Q: What does r2SCAN on r2SCAN+rVV10 geometries give for a C atom (in a molecule with no bond to the surface; bonded to 3 H and C) of intact adsorbed SiMe3(OEt) on α-cristobalite SiO2(101) with 4.9 single silanols per nm² (coverage 0.61 per nm²)?
A: The Bader charge on C in the ground state is -0.01 e, the atoms-in-molecules (AIM) charge on C with the core vacancy present and its charge counted is -1.11 e and the increase in the adsorbate's Bader electron population with the core hole (an overestimate of the charge transfer) is 0.04.